First-principles data

With PBEsol, we obtain for Li<sub>Mg</sub> in H4 Mg2 Ru1 [Cmcm] (substituted fraction x = 1/16) a computed widest gap near the Fermi level of 0.711 eV and a computed gap between filled and empty levels of 0.000 eV. Calculations on Pb<sub>Ag</sub> in Ag4 Sc1 [I4/m] (with 6.25% lead) with PBEsol yield a density of states within about 0.4 eV of the Fermi level of 0.343 states/eV per atom. With r2SCAN+D3(BJ), we obtain for Hf<sub>Zr</sub>[0] (site 2 of 2) in Hf2 S10 Ti1 Zr2 [Cm] (cell size N<sub>atoms</sub> = 30) a mean outward shift of the defect site's first shell of neighbours of -0.024 Å and a largest shift of a host atom of 0.027 Å. With GAM, we obtain for Pt<sub>Cu</sub> in Cu1 Ni2 Ru1 [Cm] (substituted fraction x = 1/9) (remark: doubtful) a net spin moment of the cell of 17.1 μB. With vdW-DF3-opt1, we obtain for the (11-20) Cs1 Sb2 Tl1 Zn2 surface [P-3m1] (film thickness 11.3 Å) an ionization potential of 3.75 eV. With LDA, we obtain for H<sub>i</sub>[0] in C6 Si5 Sn1 [P-4m2] (cell size N<sub>atoms</sub> = 48) a computed widest gap near the Fermi level of 0.866 eV and a computed gap between filled and empty levels of 0.000 eV. Calculations on the (11-20) K1 P1 Zn1 surface [P-6m2] (film thickness 10.1 Å) with LDA yield a surface energy of 0.81 J/m2. Calculations on Ge8 S5 Se2 Te1 [Cm] with HLE16 yield an electron effective mass of 0.37 m_e. Calculations on the (001) Ag5 Au6 Cu1 surface [Immm] (film thickness 18.2 Å) with r2SCAN yield a surface energy of 1.03 J/m2. Calculations on V substituting for Nb in fergusonite LuNbO4 [C2/c] (1 in 4) with HSE06 yield a computed widest gap near the Fermi level of 4.366 eV and a computed gap between filled and empty levels of 4.366 eV. Calculations on Hg<sub>Zn</sub> (site 1 of 3) in Sr1 Zn11 [I4<sub>1</sub>/amd] (substituted fraction x = 1/22) with r2SCAN+SOC (remark: doubtful: it includes the strain energy of another functional's geometry) yield a substitution energy of 0.06 eV. Calculations on Cr3 N6 W2 Zr1 [P312] with PBEsol yield a density of states within about 0.4 eV of the Fermi level of 0.567 states/eV per atom, a spin polarisation near the Fermi level of 9.98 % and a largest spin moment on one atom of 1.134 μB. With MS-B86bl, we obtain for Nb<sub>Ta</sub> in Hf1 Si6 Ta1 V1 [P2] (substituted fraction x = 1/4) (remark: doubtful: it includes the strain energy of another functional's geometry) a substitution energy of -0.24 eV. With vdW-DF2, we obtain for InGaTeS [Pm] a computed band gap of 0.39 eV. With WC, we obtain for the (110) surface of FeCo4 [I4/m] (13.2 Å film) a work function of 4.05 eV. With PBEsol+DMFT, we obtain for Ti<sub>Ca</sub> in Ba1 Ca2 Mg9 [R-3m] (with 16.7% titanium) a largest lasting moment of a d shell in the paramagnet of 2.505 μB and a largest instantaneous moment of a d shell of 2.784 μB.